Simulation summary

Task: estimate the r2SCAN result for the neutral V$_{\mathrm{Se}}$ defect (site 1 of 2) in Pd$_3$NiSe$_6$ in #146 (30-atom supercell).
Answer: average outward displacement of the defect's nearest neighbors -0.023 Å and greatest distance moved by any host atom 0.158 Å

Task: estimate the r2SCAN result for the (001) surface of Fe5C2 in C2/c (9.7 Å film) (remark: doubtful).
Answer: E$_{vac}$ − E$_F$ 4.25 eV